Calculations on a (010)-oriented surface of As1 Ga2 In1 P2 [#44] (4.0 Å thin film) with DFT-PBEsol yield a mean nearest-neighbour distance of 2.350 angstrom, a height difference between the highest and lowest nuclei in the film of 4.887 angstrom and a minimum interatomic distance of 2.276 angstrom.
Calculations on Cd5 S1 Se4 [#44] with Stillinger-Weber (force field) yield a bulk elastic modulus of 55 GPa.
With DFT (LDA), we obtain for a (001)-oriented surface of Mo1 Si6 W2 [#69] (13.6 Å thin film) a DOS near E<sub>F</sub> (about ±0.2 eV) of 0.415 states/eV per atom.
Calculations on Cd1 Mg1 Te4 Zn2 [#6] with DFT-PBEsol yield an electron effective mass of 0.10 m_e.
Calculations on TiCoNiAl [P4mm] with DFT-PBE yield a length of lattice vector a of 2.986 angstrom, a unit-cell parameter c of 5.730 angstrom, a ρ of 6.256 g cm⁻³, a mean nearest-neighbour distance of 2.530 angstrom and a minimum interatomic distance of 2.518 angstrom.
With DFT (LDA), we obtain for GaB2N2As [Cm] a length of lattice vector a of 9.775 angstrom, a lattice parameter b of 3.019 angstrom, a unit-cell parameter c of 4.387 angstrom, a ρ of 5.480 g cm⁻³, a mean nearest-neighbour distance of 1.708 angstrom and a lattice angle β of the conventional cell of 114.6 degrees.
With AM05, we obtain for a (10-11)-oriented surface of Ge2 Sn1 [#164] (10.5-Å-thick slab passivated with hydrogen) a DOS near E<sub>F</sub> (about ±0.2 eV) of 0.040 states/eV per atom.
With PBEsol+D3(BJ), we obtain for a 2D sheet of Bi1 Sb1 Te3 [#11] (1 ML) an electron affinity (EA) of 4.11 eV.